DFT results

r2SCAN+rVV10//rev-vdW-DF2 predicts that the step BH3* + Cl* → BH2* + HCl* on Mo(110) with a preadsorbed Cl coverage of 8.9 nm⁻² (1.12 nm² cell) (remark: the same calculation in rev-vdW-DF2 missed its lab check on clean surfaces' barriers; the layer rearranges into a higher form than its reference, and a lower one may exist) has an activation energy E_a (reference: reactants adsorbed separately) of 1.42 eV and an activation energy of the reverse reaction from the separately adsorbed products of 0.78 eV.